Computed values

When an In atom (bonded to 5 O; 2.99 Å from the defect) at interstitial H (charge -1; as H on metal; nearest metals In at 1.7 Å, In at 3.0 Å, Ga at 3.2 Å, In at 3.3 Å and Zn at 3.6 Å) in reduced-density amorphous InGaZnO₄ (ρ = 4.75 g cm⁻³) is calculated with LAK on r²SCAN geometries (remark: such values missed their lab check, which had only other elements; a learned potential made the glass; usually not the lowest form at this charge), the ¹¹⁵In C_Q is -292 MHz.